Calculated properties

* interstitial N at the coincidence interface of Si-terminated CoSi2(111) with bcc Ta(110), solute coverage 1 atom per 1.22 nm², 5:8 coincidence cell, 24.7° rotation, Ta strained 0.5% and -1.5%: r²SCAN (remark: this method missed its lab check; an idealized interface, with no sites tried inside the Ta; the conductor would break within itself first) ΔW_sep per solute atom (Rice-Wang), solute on the Ta fracture surface, negative for embrittlement -1.04 eV, change in the Griffith work of interfacial separation due to the solute (solute on the Ta fracture surface) -0.14 J/m²